Calculations on Fe2LaSi2(100) surface in I4/mmm (film thickness 8.1 Å) with LDA (remark: doubtful) yield an average DOS within approximately ±0.2 eV of the Fermi level of 1.401 states/eV per atom. With PBE, we obtain for monoclinic Cr3Se4(110) surface in C2/m (film thickness 10.5 Å) an average DOS within approximately ±0.2 eV of the Fermi level of 0.371 states/eV per atom, a spin polarisation in the vicinity of the Fermi level of 99.96 % and a largest local magnetic moment (spin contribution) of 3.151 Bohr magnetons.